{"compound": "bare Ru(0001)", "system": "C atom (in CH3; bonded to 3 H, and to 3 Ru of the surface; one of 3 alike) of the adsorbed product of the step AlMe2* → AlMe* + Me* (earlier: AlMe3 monomer dissociates at its bond to Me), coverage 0.99 per nm²", "method": "RPBE ΔSCF on r2SCAN+rVV10 geometries", "remark": "not checked against measurements; one Me had left the Al atom beforehand, which the equation doesn't show; the product may have lower forms", "core-level C 1s binding-energy shift (relative to C bonded to 3 H and Al in gaseous AlMe3, after adding the adsorbate-free surface's work function) [eV]": -0.28}
{"compound": "hydroxyl-terminated alpha-Al2O3(1-102) with 4.1 terminal and 4.1 bridging OH groups per square nanometer", "system": "C atom (bonded to 3 H and C; 1.6 Å above the adsorbate-free surface's top heavy atom) of intact adsorbed acetylacetone (enol), coverage 0.82 per nm²", "method": "r2SCAN ΔSCF on r2SCAN+rVV10 geometries", "remark": "not checked against measurements; at best metastable, as a reacted form is lower", "core-level C 1s binding-energy shift (relative to C bonded to 3 H and C in gaseous Hacac, 1.49 Å from its heavy neighbour) [eV]": -1.04, "initial-state part of the C 1s shift (relative to C bonded to 3 H and C in gaseous Hacac, 1.49 Å from its heavy neighbour) [eV]": 0.03, "final-state (screening) part of the C 1s shift (relative to C bonded to 3 H and C in gaseous Hacac, 1.49 Å from its heavy neighbour) [eV]": -1.07}
{"compound": "hydroxylated anatase TiO2(001) surface (4.7 terminal OH/nm²)", "system": "C atom (in C8H20N2Ti; bonded to 3 H and C; one of 4 alike) of the adsorbed product of the step O-H* + O-Ti(NEt2)3* → (O)2Ti(NEt2)2* + HNEt2 (earlier: Ti(NEt2)4 binds at O-H and loses NEt2 as HNEt2), coverage 0.78 per nm²", "method": "HSE06 ΔSCF on r2SCAN+rVV10 geometries", "remark": "not checked against measurements; the real surface's full reconstruction is left out; the product may have lower forms", "core-level C 1s binding-energy shift (relative to C bonded to 3 H and C in gaseous Ti(NEt2)4) [eV]": 0.25}
{"compound": "GaN(0001) with OH (θ = 3/4) and H2O (θ = 1/4) coadsorbed on separate top-layer Ga atoms", "system": "C atom (in C2H6In; bonded to 3 H and In; one of 2 alike) of the adsorbed product of the step O-H* + InMe3 → O-InMe2* + CH4, coverage 0.95 per nm²", "method": "HSE06 ΔSCF on r2SCAN+rVV10 geometries", "remark": "not checked against measurements; the slab has an unscreened polarization field; the surface is metastable, as it has a lower form; the product may have lower forms", "core-level C 1s binding-energy shift (relative to C bonded to 3 H and In in gaseous InMe3) [eV]": -0.74}
{"compound": "α-cristobalite SiO2(101) with 4.9 single silanols per nm²", "system": "C atom (in C12H14O3Y; bonded to 3 H and C; one of 2 alike) of the adsorbed product of the step O-Y(MeCp)2* + O3 → O-Y(MeCp)(MeCpO3)* (earlier: Y(MeCp)3 binds at O-H and loses MeCp as MeCpH), coverage 0.61 per nm²", "method": "PBEsol ΔSCF on r2SCAN+rVV10 geometries", "remark": "not checked against measurements; the product may have lower forms", "core-level C 1s binding-energy shift (relative to C bonded to 3 H and C in gaseous Y(MeCp)3) [eV]": -0.50}
{"compound": "pristine β-Si3N4(10-10)", "system": "C atom (in CH3; bonded to 3 H, and to Si of the surface; one of 2 alike) of reacted GaMe3 (split into CH3Ga (on N) and 2 × CH3 (on Si)), coverage 0.76 per nm²", "method": "HSE06 ΔSCF on r2SCAN+rVV10 geometries", "remark": "not checked against measurements; other products may be lower", "core-level C 1s binding-energy shift (relative to C bonded to 3 H and Ga in gaseous GaMe3) [eV]": 0.67}
{"compound": "clean (100) surface of germanium with p(2×2) ordering of buckled dimers", "system": "C atom (bonded to 3 H and Pt; one of 3 alike) of intact adsorbed Pt(MeCp)Me3, coverage 0.78 per nm²", "method": "HSE06 ΔSCF on r2SCAN+rVV10 geometries", "remark": "not checked against measurements; partly dissociated, with a bond stretched by over 18%; at best metastable, as a reacted form is lower", "core-level C 1s binding-energy shift (relative to C bonded to 3 H and Pt in gaseous Pt(MeCp)Me3) [eV]": -1.21}
{"compound": "surface-fluorinated bixbyite Y2O3(111) (3.1 F_br/nm²)", "system": "C atom (in C5H7O2; bonded to O and 2 C; one of 2 alike) of reacted acetylacetone (enol) (split into C5H7O2 (on Y) and H (on O)), coverage 0.52 per nm²", "method": "HSE06 ΔSCF on r2SCAN+rVV10 geometries", "remark": "not checked against measurements; other products may be lower; less sure, as electrons probably drifted into a level that the hole pulls down", "core-level C 1s binding-energy shift (relative to C bonded to O and 2 C in gaseous Hacac, C-O 1.25 Å, C-C 1.43 to 1.50 Å) [eV]": -0.96}
{"compound": "SiO2 on 4H-SiC(0001) and (000-1)", "system": "C atom (bonded to 3 Si at 1.88 to 1.90 Å and 1 P at 1.89 Å; bonded to the added P; 1.4 Å into the 4H-SiC from the interface at the Si face (0001) of 4H-SiC) at a Si dangling bond (backed by three C) with P in place of the Si (charge 0; 0.6 Å into the 4H-SiC from the interface at the Si face (0001) of 4H-SiC) in a stack", "method": "PBEsol ΔSCF on HSE06 geometries", "remark": "atoms' shifts narrowly missed their lab check; one small model of the interface", "core-level C 1s binding-energy shift (relative to the same atom without the defect) [eV]": 0.35, "initial-state part of the C 1s shift (relative to the same atom without the defect) [eV]": 0.47, "final-state (screening) part of the C 1s shift (relative to the same atom without the defect) [eV]": -0.12}
{"compound": "H-terminated Si(111) (one H per top-layer Si atom)", "system": "C atom (in C3H7O; bonded to H, O and 2 C) of reacted acetone (turned into C3H7O (with H from the slab, on Si)), coverage 0.87 per nm²", "method": "HSE06 ΔSCF on r2SCAN+rVV10 geometries", "remark": "not checked against measurements; other products may be lower", "core-level C 1s binding-energy shift (relative to C bonded to O and 2 C in gaseous acetone) [eV]": -2.82}
{"compound": "bare Si0.5Ge0.5(100), with buckled dimers (p(2×2))", "system": "C atom (bonded to 3 H and Al; one of 2 alike) of intact adsorbed AlMe2Cl, coverage 0.82 per nm²", "method": "r2SCAN ΔSCF on r2SCAN+rVV10 geometries", "remark": "not checked against measurements; one random arrangement of the alloy; at best metastable, as a reacted form is lower", "core-level C 1s binding-energy shift (relative to C bonded to 3 H and Al in gaseous AlMe2Cl) [eV]": -1.60, "initial-state part of the C 1s shift (relative to C bonded to 3 H and Al in gaseous AlMe2Cl) [eV]": -0.09, "final-state (screening) part of the C 1s shift (relative to C bonded to 3 H and Al in gaseous AlMe2Cl) [eV]": -1.51}
{"compound": "bare monoclinic HfO2(-111)", "system": "C atom (in C3H10NSi; bonded to 3 H and Si; one of 3 alike) of reacted SiMe3(NHSiMe3) (split into C3H9Si (on O) and C3H10NSi (on Hf)), coverage 0.76 per nm²", "method": "r2SCAN ΔSCF on r2SCAN+rVV10 geometries", "remark": "not checked against measurements; other products may be lower", "core-level C 1s binding-energy shift (relative to C bonded to 3 H and Si in gaseous SiMe3(NHSiMe3)) [eV]": -0.45, "initial-state part of the C 1s shift (relative to C bonded to 3 H and Si in gaseous SiMe3(NHSiMe3)) [eV]": 0.41}
{"compound": "Ir(111) slab with a p(2×2) array of O adatoms in threefold fcc positions (¼ monolayer)", "system": "C atom (bonded to 3 H and N; C-N 1.45 Å; one of 4 alike) of intact adsorbed HfCp(NMe2)3, coverage 0.98 per nm²", "method": "r2SCAN ΔSCF on r2SCAN+rVV10 geometries", "remark": "not checked against measurements; the hole is probably overscreened in this small cell; a charge-transfer final state, so the main line may lie higher", "core-level C 1s binding-energy shift (relative to C bonded to 3 H and N in gaseous HfCp(NMe2)3, after adding the adsorbate-free surface's work function) [eV]": 0.33}
{"compound": "hydroxylated hexagonal La2O3(0001) surface at a coverage of 10.0 OH nm⁻²", "system": "C atom (in C4H12N2Ti; bonded to 3 H and N; one of 4 alike) of the adsorbed product of the step O-H* + O-Ti(NMe2)3* → (O)2Ti(NMe2)2* + HNMe2 (earlier: Ti(NMe2)4 binds at O-H and loses NMe2 as HNMe2), coverage 0.83 per nm²", "method": "HSE06 ΔSCF on r2SCAN+rVV10 geometries", "remark": "not checked against measurements; one of several forms of this termination; the surface is metastable, as it has a lower form; the product may have lower forms; a little less sure, as it converged slowly", "core-level C 1s binding-energy shift (relative to C bonded to 3 H and N in gaseous Ti(NMe2)4, a mean over 8 such atoms) [eV]": -1.04}
{"compound": "clean m-ZrO2(-111)", "system": "C atom (bonded to 3 H and C; 2.3 Å above the adsorbate-free surface's top heavy atom) of intact adsorbed AlEt3, coverage 0.75 per nm²", "method": "PBEsol ΔSCF on r2SCAN+rVV10 geometries", "remark": "not checked against measurements", "core-level C 1s binding-energy shift (relative to C bonded to 3 H and C in gaseous AlEt3) [eV]": -1.16}
{"compound": "clean surface of InGaZnO4 in the amorphous phase", "system": "C atom (bonded to O and Co; C-O 1.14 Å, C-Co 1.76 Å; one of 5 alike) of intact adsorbed dicobalt hexacarbonyl tert-butylacetylene, coverage 0.86 per nm²", "method": "PBEsol ΔSCF on r2SCAN+rVV10 geometries", "remark": "not checked against measurements; one small patch, and a learned potential made the glass; less sure, as electrons probably drifted into a level that the hole pulls down", "core-level C 1s binding-energy shift (relative to C bonded to O and Co in gaseous CCTBA, a mean over 6 such atoms) [eV]": -0.08}
{"compound": "diamond (C)", "system": "pair made of a substitutional Sn dopant and a native C interstitial, charge -2, atom: C with 3 C at 1.32 to 1.38 Å and 1 Sn at 2.46 Å, part of the defect", "method": "r2SCAN ΔSCF", "remark": "such values missed their lab check; one k-point can split like atoms by about 0.3 eV", "core-level C 1s binding-energy shift (relative to the perfect crystal) [eV]": -7.29, "initial-state part of the C 1s shift (relative to the perfect crystal) [eV]": -6.86, "final-state (screening) part of the C 1s shift (relative to the perfect crystal) [eV]": -0.43}
{"compound": "bare W(110)", "system": "C atom (in C6H14N; bonded to 3 H and C; one of 4 alike) of the adsorbed product of the step SiH3(NiPr2) → SiH3* + NiPr2*, coverage 0.88 per nm²", "method": "RPBE ΔSCF on r2SCAN+rVV10 geometries", "remark": "not checked against measurements; the product may have lower forms", "core-level C 1s binding-energy shift (relative to C bonded to 3 H and C in gaseous SiH3(NiPr2), after adding the adsorbate-free surface's work function) [eV]": -1.03}
{"compound": "clean (100) surface of MgO", "system": "C atom (bonded to O and Co; one of 2 alike) of intact adsorbed CoCp(CO)2, coverage 0.71 per nm²", "method": "PBEsol ΔSCF on r2SCAN+rVV10 geometries", "remark": "not checked against measurements; less sure, as electrons probably drifted into a level that the hole pulls down", "core-level C 1s binding-energy shift (relative to C bonded to O and Co in gaseous CoCp(CO)2) [eV]": -0.40}
{"compound": "clean Mo(110) surface", "system": "C atom (bonded to 2 H, N and C; C-N 1.47 Å, C-C 1.52 Å; one of 5 alike) of intact adsorbed Hf(NEt2)4, coverage 0.65 per nm²", "method": "PBEsol ΔSCF on r2SCAN+rVV10 geometries", "remark": "not checked against measurements", "core-level C 1s binding-energy shift (relative to C bonded to 2 H, N and C in gaseous Hf(NEt2)4, a mean over 8 such atoms, after adding the adsorbate-free surface's work function) [eV]": -0.31}
{"compound": "bare Ta(110)", "system": "C atom (bonded to H and 2 C, and to 2 Ta of the surface; C-C 1.45 to 1.50 Å, C-surface Ta 2.35 to 2.42 Å) of intact adsorbed pyridine, coverage 0.81 per nm²", "method": "PBEsol ΔSCF on r2SCAN+rVV10 geometries", "remark": "not checked against measurements", "core-level C 1s binding-energy shift (relative to C bonded to H and 2 C in gaseous pyridine, 1.39 and 1.39 Å from its heavy neighbours, after adding the adsorbate-free surface's work function) [eV]": -1.53}
{"compound": "clean Cu(111) surface", "system": "C atom (bonded to H and 2 C; one of 5 alike) of intact adsorbed PhSH, coverage 1.14 per nm²", "method": "RPBE ΔSCF on r2SCAN+rVV10 geometries", "remark": "not checked against measurements", "core-level C 1s binding-energy shift (relative to C bonded to H and 2 C in gaseous PhSH, a mean over 5 such atoms, after adding the adsorbate-free surface's work function) [eV]": -1.05}
{"compound": "AlN(0001) surface with three F atoms per four surface Al atoms", "system": "C atom (bonded to 3 H and Ga) of intact adsorbed GaMe3, coverage 1.00 per nm²", "method": "PBEsol ΔSCF on r2SCAN+rVV10 geometries", "remark": "not checked against measurements; the slab has an unscreened polarization field; at best metastable, as a reacted form is lower; a bond of the surface opens", "core-level C 1s binding-energy shift (relative to C bonded to 3 H and Ga in gaseous GaMe3) [eV]": -0.02}
{"compound": "hydroxylated rutile SnO2(110), 4.7 OH_t and 4.7 OH_b per nm²", "system": "C atom (in C2H3O2; bonded to 2 O and C) of the adsorbed product of the step OH* + AcOH → OAc* + H2O, coverage 0.78 per nm²", "method": "r2SCAN ΔSCF on r2SCAN+rVV10 geometries", "remark": "not checked against measurements; the product may have lower forms", "core-level C 1s binding-energy shift (relative to C bonded to 2 O and C in gaseous AcOH) [eV]": -1.29, "initial-state part of the C 1s shift (relative to C bonded to 2 O and C in gaseous AcOH) [eV]": 0.39, "final-state (screening) part of the C 1s shift (relative to C bonded to 2 O and C in gaseous AcOH) [eV]": -1.68}
{"compound": "bare, distorted (100) surface of cubic TaN", "system": "C atom (bonded to 3 H and C; one of 4 alike) of intact adsorbed SiH3(NiPr2), coverage 0.65 per nm²", "method": "RPBE ΔSCF on r2SCAN+rVV10 geometries", "remark": "not checked against measurements; the thin slab distorts; the surface is metastable, as it has a lower form; the slab is probably too thin, so it may be 0.4 eV off; at best metastable, as a reacted form is lower; the hole is probably overscreened in this small cell", "core-level C 1s binding-energy shift (relative to C bonded to 3 H and C in gaseous SiH3(NiPr2), after adding the adsorbate-free surface's work function) [eV]": -1.44}
{"compound": "clean (111) facet of bixbyite-structured In2O3", "system": "C atom (bonded to 3 H and N; one of 8 alike) of intact adsorbed Hf(NMe2)4, coverage 0.56 per nm²", "method": "HSE06 ΔSCF on r2SCAN+rVV10 geometries", "remark": "not checked against measurements", "core-level C 1s binding-energy shift (relative to C bonded to 3 H and N in gaseous Hf(NMe2)4, a mean over 8 such atoms) [eV]": -0.10}
{"compound": "hydroxylated wurtzite ZnO(10-10) slab with surface densities of 3.0 terminal OH, 3.0 bridging OH and 3.0 H2O per nm²", "system": "C atom (in C9H21O3Ti; bonded to H, O and 2 C; one of 3 alike) of the adsorbed product of the step O-H* + Ti(OiPr)4 → O-Ti(OiPr)3* + iPrOH, coverage 0.75 per nm²", "method": "PBEsol ΔSCF on r2SCAN+rVV10 geometries", "remark": "not checked against measurements; the product may have lower forms", "core-level C 1s binding-energy shift (relative to C bonded to H, O and 2 C in gaseous Ti(OiPr)4) [eV]": -0.69}
{"compound": "gaseous imidazole", "system": "C atom (bonded to H, C and N; the lower in binding energy of 2 such), isolated molecule", "method": "all-electron r2SCAN ΔSCF on r2SCAN+rVV10 geometries", "core-level C 1s binding-energy shift (relative to C bonded to 4 H in gaseous CH4) [eV]": -0.02}
{"compound": "clean (111) surface of Cu2O", "system": "C atom (bonded to H, 2 C and Ru, and to Cu of the surface; one of 2 alike) of intact adsorbed Ru(EtCp)2, coverage 0.81 per nm²", "method": "r2SCAN ΔSCF on r2SCAN+rVV10 geometries", "remark": "not checked against measurements; another termination may be more stable; the surface is metastable, as it has a lower form", "core-level C 1s binding-energy shift (relative to C bonded to H, 2 C and Ru in gaseous Ru(EtCp)2, a mean over 2 such atoms) [eV]": 0.34, "initial-state part of the C 1s shift (relative to C bonded to H, 2 C and Ru in gaseous Ru(EtCp)2, a mean over 2 such atoms) [eV]": 1.80, "final-state (screening) part of the C 1s shift (relative to C bonded to H, 2 C and Ru in gaseous Ru(EtCp)2, a mean over 2 such atoms) [eV]": -1.46}
{"compound": "pristine β-Ga2O3(010)", "system": "C atom (in C2H6Ga; bonded to 3 H and Ga; C-Ga 1.94 Å) of reacted GaMe3 (split into C2H6Ga (on O) and CH3 (on Ga)), coverage 0.73 per nm²", "method": "r2SCAN ΔSCF on r2SCAN+rVV10 geometries", "remark": "not checked against measurements; the surface is metastable, as it has a lower form; other products may be lower", "core-level C 1s binding-energy shift (relative to C bonded to 3 H and Ga in gaseous GaMe3) [eV]": -0.25, "initial-state part of the C 1s shift (relative to C bonded to 3 H and Ga in gaseous GaMe3) [eV]": 0.82, "final-state (screening) part of the C 1s shift (relative to C bonded to 3 H and Ga in gaseous GaMe3) [eV]": -1.07}
{"compound": "clean Co(0001) surface", "system": "C atom (in C3H9Si; bonded to 3 H and Si; one of 3 alike) of the adsorbed product of the step SiHMe3 → SiMe3* + H*, coverage 1.19 per nm²", "method": "r2SCAN ΔSCF on r2SCAN+rVV10 geometries", "remark": "not checked against measurements; the product may have lower forms", "core-level C 1s binding-energy shift (relative to C bonded to 3 H and Si in gaseous SiHMe3, after adding the adsorbate-free surface's work function) [eV]": -1.49, "initial-state part of the C 1s shift (relative to C bonded to 3 H and Si in gaseous SiHMe3, after adding the adsorbate-free surface's work function) [eV]": 0.92, "final-state (screening) part of the C 1s shift (relative to C bonded to 3 H and Si in gaseous SiHMe3, after adding the adsorbate-free surface's work function) [eV]": -2.41}